First-principles data

When Ag₂PbSnS₂Se₂ (C2) is calculated with TPSS, the ΔEf is -0.29 eV per atom.

When In₂Ga₃AsBi₄ (Imm2) (lattice parameters set to In₂Ga₃AsSb₄ values) is calculated with DFT (PBEsol), the average DOS within approximately ±0.2 eV of the Fermi level is 0.096 states/eV per atom.

We ran r²SCAN+SOC on IrRh₇ (Fm3̄m) and found that its average DOS within approximately ±0.2 eV of the Fermi level is 1.266 states/eV per atom.

When MgSn4Se5 (R-3m) (+1% biaxial strain in the (0001) plane) is calculated with DFT-LDA, the volume per atom is 25.0 Å³/atom.

When Ba₂CuNiGe₆ (Amm2) (pressurized to 4 GPa) is calculated with DFT (PBEsol), the volume per atom is 19.1 Å³/atom.

We ran DFT (PBEsol) on Zn₃Al (P6₃/mmc) and found that its calculated energy band gap is 0.00 eV.

When LaYAuGe (Amm2) is calculated with PET-MAD-S 1.6 (machine-learned potential) (remark: without LO-TO splitting), the highest Γ-point phonon frequency is 154 1/cm.

When Mg₂Hg₃OTe₄ (R3m) is calculated with DFT (PBEsol), the wavenumber of the lowest-lying optical phonon at the Brillouin zone centre (negative if imaginary) is -134.0 1/cm.

When CaPdCuGa₂ (I4̄m2) is calculated with DFT-LDA (remark: doubtful: it relaxed to a cell whose proportions differ from the given one's by over 8%), the ΔEf is -0.53 eV per atom.

We ran r2SCAN meta-GGA on Cd₂Mg₂STe₃ (P3m1) and found that its calculated energy band gap is 1.65 eV.

When YAu₂Ge₂ (I4/mmm) is calculated with HSE06 hybrid DFT, the bulk modulus B0 is 105 GPa.

When Pb₂ZnSn₃S₆ (C2/m) is calculated with DFT (PBEsol) (remark: doubtful: the gap is so narrow that the bands may be inverted), the electron effective mass is 0.14 mₑ.